Computed values

| compound | symmetry | system | experiment | theory | result |
|---|---|---|---|---|---|
| Pb2SeI2 | P-3m1 | - | - | r2SCAN+rVV10 | net magnetization 0.00 μ_B/atom |
| BaSrTi2O6 | Cm | - | - | DFT-r2SCAN | formation energy from the elements -3.43 eV per atom |
| Tl2MgZrS4 | C2/c | - | - | DFT-r2SCAN | electron effective mass m* 0.91 m0 |
| NiAs-type CrTe | P63/mmc | - | band gap = 0 eV (B8_1 (NiAs type), metallic, no gap) | r2SCAN+rVV10 | calculated bandgap 0.00 eV |
| ordered Na₀.₂Li₀.₈ | R3̄m | - | - | DFT-PBE | mean atomic volume 23.6 Å^3/atom |
| AgAu₂Sn₃Sb₃ | R3m | - | - | DFT-r2SCAN | mean atomic volume 25.2 Å^3/atom |
| Ag₂SbTe₃ | P3̄m1 | - | - | r2SCAN+rVV10 | width of the energy window where the principal components of Re ε differ in sign 0.00 eV; chroma 7; L* colour parameter 83; redness (a*) -2; color coordinate b* -7; smallest principal value of ħω_p 4.59 eV |
| delafossite CuScO₂ | R3̄m | - | - | r2SCAN+rVV10 | D_calc 4.63 g cm⁻³; energy above the lowest-energy combination of other phases 22 meV per atom; cohesive energy 6.13 eV per atom |
| TbLuW₂C₃ | Cm | - | - | DFT-PBEsol | fully quasi-harmonic average linear thermal expansivity at 300 K using the PBEsol functional 5.3 ×10⁻⁶ K⁻¹; PBEsol thermal expansion mode cancellation ratio −α_neg/α_pos at 300 K 0.0 %; abs(mean αL) (PBEsol, 300 K) 5.2 ×10⁻⁶ K⁻¹ |
| CaRhIn4 | Pmma | - | - | DFT-r2SCAN | solar absorptance of a flat surface 40 %; LSPR quality factor −ε′/ε″ (λ = 532 nm) 0.45; 532 nm reflectivity 65 %; visible light transmittance of a film 10 nm thick 15 %; reflectivity difference ΔR between polarisations at λ = 532 nm 10 points |
| PrAcO₂Te | P4/nmm | temperature: 300 | - | Boltzmann equation in r2SCAN | mean κ_lat at T = 300 K obtained by solving the phonon Boltzmann equation with r2SCAN force constants 6.56 W/m-K; minimum over directions of the r2SCAN lattice thermal conductivity (LTC) at 300 K 2.14 W/m-K; lattice thermal conductivity anisotropy κ_max/κ_min at 300 K (r2SCAN) 4.1; r2SCAN average phonon linewidth-to-frequency ratio at 300 K 1.2 %; wave-like tunneling fraction of the lattice thermal conductivity at 300 K from the Boltzmann transport equation with r2SCAN 2 % |
| ZnBr₂ | P4₁2₁2 | - | - | DFT-r2SCAN | calculated bandgap 3.82 eV |
| K₂ZnSiSe₄ | I4̄ | - | - | DFT-HSE06 | calculated direct band gap 3.30 eV |
| Al₅Sb₃Te₂ | P3m1 | - | - | r2SCAN+rVV10 | mean atomic volume 30.0 Å^3/atom |
| ScInO2 | R-3m | - | - | r2SCAN+rVV10 | net magnetization 0.00 μ_B/atom |
| MgIn₂S₄ | P3̄m1 | - | - | r2SCAN+rVV10 | electron effective mass m* 0.21 m0 |
| Cs₂Ca₂W₃O₁₂ | P2₁3 | - | - | DFT-r2SCAN | electronic dielectric constant 2.65; lowest optical phonon frequency ω_opt(Γ) -33 cm^-1; maximum phonon frequency ω_max at Γ (with NAC) 983 cm^-1 |
| AuHgP | F-43m | - | - | r2SCAN+rVV10 | D_calc 11.71 g cm⁻³; cohesive energy 2.34 eV per atom; DOS at EF 0.29 per eV per atom |
| TaOCl2 | C2/m | - | - | DFT-r2SCAN | net magnetization 0.00 μ_B/atom |
| Y₂RhH₂ | I4/mmm | - | - | DFT-PBEsol | square-wire resistivity ρ (w = 8 nm, T = 300 K) 19.4 uOhm cm |
| Lu₃NiGa₅ | P6̄2m | - | - | phonons alone in PBEsol, at 300 K | electronic mean free path ℓ at T = 300 K 10.8 nm |
| BaRhSi | Pnma | - | - | DFT-r2SCAN | spectrally averaged (700–1350 nm) volume-normalised absorption of a small nanosphere in water 8.0 μm² per μm³; spectrally averaged (400–700 nm) volume-normalised absorption of a small nanosphere in water 20.0 μm² per μm³ |
| Li₃AuSe₂ | R3̄c | - | - | r2SCAN+rVV10 | net magnetization 0.00 μ_B/atom |
| PdPt₃S₄ | Cmmm | - | - | r2SCAN+rVV10 | electron effective mass m* 0.91 m0 |
| AuZnGe | F4̄3m | - | - | linear response in PBEsol | λep 0.59 |
| Lu₃SiC | Pm3̄m | - | - | DFT-r2SCAN | net magnetization 0.00 μ_B/atom |
| ErCCl | C2/m | - | - | DFT-r2SCAN | formation energy from the elements -1.51 eV per atom |
| NaSi₂P₃ | Cmc2₁ | - | - | r2SCAN+rVV10 | static k value 11.8 |
| Pb2TiSnO6 | I4mm | - | - | DFT-HSE06 | calculated direct band gap 3.80 eV; D_calc 8.69 g cm⁻³; energy above the lowest-energy combination of other phases 69 meV per atom |
| Li6NiCo2O6F3 | C2/m | - | - | harmonic phonons (r2SCAN+U, with PBEsol+U's Born charges) | lowest optical phonon frequency at Γ from r2SCAN+U (negative if imaginary) 140 cm^-1; highest Γ-point phonon frequency without LO-TO splitting (r2SCAN+U) 660 cm^-1; r2SCAN+U frequency of the lowest cell-doubling zone-boundary phonon (imaginary modes listed as negative) 19 cm^-1; lowest phonon frequency ω_min in r2SCAN+U (negative if imaginary, otherwise set to 0) 0 cm^-1; maximum phonon frequency (r2SCAN+U) 690 cm^-1; average vibrational frequency from r2SCAN with a Hubbard U correction 386 cm^-1 |
| CdTl₂Sb | P4/nmm | - | - | DFT-r2SCAN | formation energy from the elements 0.00 eV per atom |
| Sr₂HgAs₂ | Cmc2₁ | - | - | r2SCAN with spin-orbit coupling | ΔSO (r2SCAN+SOC) 0.229 eV; VB-edge spin splitting Δv from r2SCAN 3 meV; r2SCAN Rashba coefficient αR at the valence band maximum 0.33 eV Å; uniaxial share of the spin texture around the valence band maximum, calculated with r2SCAN 76 %; r²SCAN-calculated overall uniaxial share of spin polarisation at the valence band edge 73 % |